1. monoclinic-phase HfO2(001) capacitor with Ti3AlC(001) electrodes, Cl on O's site (2.2 Å into the monoclinic HfO2(001) from the electrode's outer plane; nearest its centre are Cl at 0.0 Å, Ti at 2.4 Å and Hf at 2.4 Å) in a stack: PBEsol on r2SCAN geometries (remark: atoms' shifts narrowly missed their lab check; one small model of the interface; the stack's own moments are left out) initial-state Hf 4f BE with the defect minus that without it, for one atom 3.0 Å from the defect center -0.01 eV, initial-state O 1s BE with the defect minus that without it, for one atom 3.0 Å from the defect center -0.01 eV, initial-state Al 2p BE with the defect minus that without it, for one atom 3.2 Å from the defect center 0.03 eV, initial-state Al 2p BE with the defect minus that without it, for one atom 3.3 Å from the defect center 0.02 eV, initial-state Hf 4f BE with the defect minus that without it, for one atom 3.4 Å from the defect center 0.01 eV, initial-state O 1s BE with the defect minus that without it, for one atom 3.5 Å from the defect center 0.07 eV
2. HfO2 on (001)-oriented Si, O vacancy with added 2 H (charge 0; at the interface; nearest its centre are Si at 1.2 Å, H at 1.5 Å and O at 1.5 Å) in a stack: PBEsol on HSE06 geometries (remark: atoms' shifts narrowly missed their lab check; one small model of the interface) initial-state Hf 4f BE with the defect minus that without it, for one atom 3.5 Å from the defect center 0.28 eV, initial-state O 1s BE with the defect minus that without it, for one atom 3.6 Å from the defect center -0.02 eV, initial-state O 1s BE with the defect minus that without it, for one atom 3.9 Å from the defect center 0.03 eV, defect-induced initial-state Si 2p binding-energy shift averaged over 2 atoms 3.9 Å from the defect center 0.06 eV, initial-state O 1s BE with the defect minus that without it, for one atom 4.0 Å from the defect center 0.02 eV, defect-induced initial-state Si 2p binding-energy shift averaged over 2 atoms 4.6 Å from the defect center -0.07 eV